Simulation summary

- Ti2ReFe (space group Fm-3m): r2SCAN meta-GGA total density of states (TDOS) at EF 0.53 per eV per atom
- Zr3Ni8Ga5 (space group Pm-3m): DFT (PBE) modulus of elasticity in shear 44.5 GPa, E 122 GPa
- O3-CoO2: r2SCAN+U+rVV10 total magnetic moment per atom 0.00 μB per atom
- Pb2TiTcO6 (space group Amm2): r2SCAN+U E_f -2.06 eV/atom
- Lu3SbO7 (space group Cmcm): r2SCANh total magnetic moment per atom 0.00 μB per atom
- ScRh3 (space group Pm-3m): r2SCAN meta-GGA total magnetic moment per atom 0.00 μB per atom
- IrSeI (space group Pnma): r2SCAN+rVV10 crystallographic density Dx 8.83 g/cm³, energy relative to competing phases 104 meV/atom, cohesion energy 4.11 eV/atom
- AgGaO2 (space group Pna21): r2SCAN+rVV10 total magnetic moment per atom 0.00 μB per atom
- YCrOSe2 (space group C2/m): r2SCAN meta-GGA E_f -2.09 eV/atom
- Mn5O8(OH)2 (space group Cm): PBE+U total magnetic moment per atom 1.00 μB per atom
- Li2CrO3 (space group Cm): r2SCAN+U atomic volume 8.4 Å^3/atom
- UPd2Cd2 (space group I4/mmm): r2SCAN meta-GGA total magnetic moment per atom 0.00 μB per atom
- CuIn5Se4S4 (space group F-43m): r2SCAN+rVV10 total magnetic moment per atom 0.00 μB per atom
- Cs2KInP2 (space group Ibam): HSE06 hybrid DFT theoretical Eg 1.62 eV
- LuPtIn (space group P-62m), NM calculation: r2SCAN meta-GGA E_f -1.09 eV/atom
- Rb4CoO2F3 (space group P4/nmm): r2SCAN meta-GGA site magnetic moment (max.) 2.58 μ_B, saturation magnetization 0.00 T, FM stabilisation energy against the most favourable competing order -131 meV per magnetic atom
- Ba2La2Co4O11 (space group Pmmm): r2SCAN+U crystallographic density Dx 6.60 g/cm³, energy relative to competing phases 7 meV/atom
- Hf2IrAl3 (space group P6_3/mmc): r2SCAN meta-GGA site magnetic moment (max.) 0.30 μ_B, saturation magnetization 0.14 T, magnitude of the spin polarisation P at the Fermi energy 21 %, FM stabilisation energy against the most favourable competing order 18 meV per magnetic atom
- CsPaSe3 (space group Cmcm): r2SCAN+rVV10 crystallographic density Dx 5.98 g/cm³, energy relative to competing phases 20 meV/atom, cohesion energy 4.77 eV/atom
- ordered Ba0.5Sr0.5HfO3 (space group I-42m): HSE06 hybrid DFT total magnetic moment per atom 0.00 μB per atom
- Ca(OH)2·3H2O (space group P1): r2SCAN+D3 total magnetic moment per atom 0.00 μB per atom
- SrMnSi2O6 (space group Imm2): r2SCAN+U site magnetic moment (max.) 4.32 μ_B, saturation magnetization 0.00 T, FM stabilisation energy against the most favourable competing order -17 meV per magnetic atom
- RbCuO (space group I4_1/amd): r2SCAN meta-GGA crystallographic density Dx 3.83 g/cm³, cohesion energy 3.47 eV/atom
- FeAl3O6 (space group R-3): r2SCAN+U (remark: the magnetic order is undecided) total magnetic moment per atom 0.50 μB per atom
- BiIO4 (space group C2/m): HSE06 hybrid DFT theoretical direct gap Eg^dir 4.04 eV
- Ba3Si2B6O16 (space group P-1): r2SCAN meta-GGA energy relative to competing phases -22 meV/atom
- NaTcAs (space group P4/nmm): r2SCAN+rVV10 crystallographic density Dx 5.74 g/cm³, energy relative to competing phases 37 meV/atom, cohesion energy 3.96 eV/atom, total density of states (TDOS) at EF 0.36 per eV per atom
- AgCuCoF6 (space group Pc): r2SCAN+U E_f -1.82 eV/atom
- Cs2CoS3 (space group C2/m): r2SCAN meta-GGA atomic volume 33.1 Å^3/atom
- YScCl3 (space group C2/m): HSE06 hybrid DFT theoretical direct gap Eg^dir 1.06 eV
- Ca3CdCr8O16 (space group Pmm2): r2SCAN+U site magnetic moment (max.) 2.41 μ_B, saturation magnetization 0.00 T, FM stabilisation energy against the most favourable competing order -38 meV per magnetic atom
- CaTa2O6 (space group C2/m), NM calculation: DFT (PBE) crystallographic density Dx 6.49 g/cm³, cohesion energy 7.09 eV/atom